Zn₄STe₃ in No. 160
functional: r2SCAN
atomic volume: 26.3 Å³ per atom

ZnCdMg₂Te₄ in No. 25
functional: vdW-DF3-opt1
atomic volume: 32.3 Å³ per atom